According to r2SCAN+rVV10, Sr3CaSb2 (Immm) has a mean Bader basin volume V_Bader of Sr of 23.1 Å^3, a mean Bader basin volume V_Bader of Ca of 18.3 Å^3 and a mean Bader basin volume V_Bader of Sb of 58.3 Å^3.

At the r2SCAN level, CaAgAl4 (Cmcm, orthorhombic) shows a mean Bader basin volume V_Bader of Ca of 13.8 Å^3, a mean Bader basin volume V_Bader of Ag of 30.2 Å^3 and a mean Bader basin volume V_Bader of Al of 18.0 Å^3.

According to r2SCAN, CaAl2SiO6 (C2, monoclinic) has a mean Bader basin volume V_Bader of Ca of 11.3 Å^3, a mean Bader basin volume V_Bader of Al of 3.4 Å^3, a mean Bader basin volume V_Bader of Si of 2.7 Å^3 and a mean Bader basin volume V_Bader of O of 14.1 Å^3.

At the r2SCAN level, SrNb7O9 (P4/mmm, tetragonal) shows a mean Bader basin volume V_Bader of Sr of 17.2 Å^3, a mean Bader basin volume V_Bader of Nb of 12.9 Å^3 and a mean Bader basin volume V_Bader of O of 12.1 Å^3.